{"compound": "BaAgO2", "space_group": "P4/mmm", "system": "Au substituting for Ag (site 1 of 2), 25% Au", "method": "r²SCAN", "a-axis lattice constant [Å]": 4.289, "c [Å]": 3.662, "⟨dNN⟩ (dopant site, 4-fold coordination) [Å]": 2.038, "lattice volume change on a per-atom basis [%]": 0.622}
{"compound": "Fe3Ni", "space_group": "R-3m", "method": "r²SCAN", "a-axis lattice constant [Å]": 8.041, "c [Å]": 2.467}
{"compound": "Ti4C3Sb", "space_group": "#194", "system": "N-on-C substitution (site 2 of 2), 16.7% N", "method": "r²SCAN", "a-axis lattice constant [Å]": 3.144, "c [Å]": 23.14, "⟨dNN⟩ (dopant site, 6-fold coordination) [Å]": 2.155, "lattice volume change on a per-atom basis [%]": -0.716}
{"compound": "Ti2PSb", "space_group": "P63/mmc", "system": "Sn substituting for Sb, 1 in 8", "method": "r²SCAN", "a-axis lattice constant [Å]": 3.631, "c [Å]": 12.63, "⟨dNN⟩ (dopant site, 6-fold coordination) [Å]": 2.841, "lattice volume change on a per-atom basis [%]": 0.084}